First-principles data

La23GdCu7MnO48 in Cm; r²SCAN+U (remark: the magnetic order is undecided); largest atomic moment: 6.89 μB; magnetisation: 0.11 T; lead of parallel spins over the best other order: 0.0 meV per magnetic atom
Li3Ni3TaO7 in R3; r²SCAN+U+rVV10; largest atomic moment: 1.66 μB; magnetisation: 0.00 T; lead of parallel spins over the best other order: -35 meV per magnetic atom
NbCo2Zn in Fm-3m; r2SCAN; largest atomic moment: 1.37 μB; magnetisation: 0.00 T; size of the spin polarisation at Fermi level: 0.00 %; lead of parallel spins over the best other order: -95 meV per magnetic atom
TaMnGa4Al2 in P-4m2; r2SCAN; largest atomic moment: 3.35 μB; magnetisation: 0.00 T; size of the spin polarisation at Fermi level: 0.00 %; lead of parallel spins over the best other order: -41 meV per magnetic atom